Q: What does r²SCAN give for MgPd5 (space group Cmmm) (+1.2% biaxial strain in the (001) plane)?
A: The longest distance from Pd to its first shell of neighbours is 2.807 Å and the strain normal to the (001) plane is -1.710 %.

Q: What does r²SCAN give for orthorhombic palladium monosilicide ([001] axis strained uniaxially by -2.4%)?
A: The longest distance from Pd to its first shell of neighbours is 2.884 Å and the mean transverse strain is 1.014 %.

Q: What does r²SCAN give for orthorhombic PdLa2Si3 (space group Pmm2, No. 25) (under biaxial strain of +1% in the (001) plane)?
A: The longest distance from Pd to its first shell of neighbours is 2.426 Å and the strain normal to the (001) plane is -0.585 %.

Task: estimate the r²SCAN result for orthorhombic PdV5 (space group Cmmm, No. 65) (at 3 GPa).
Answer: longest distance from Pd to its first shell of neighbours 2.985 Å and change in volume -1.438 %

Task: estimate the PBEsol result for orthorhombic PdSe2 (palladium diselenide) (space group Pbca, No. 61) ([100] axis strained uniaxially by -1%).
Answer: longest distance from Pd to its first shell of neighbours 2.584 Å and mean transverse strain 0.445 %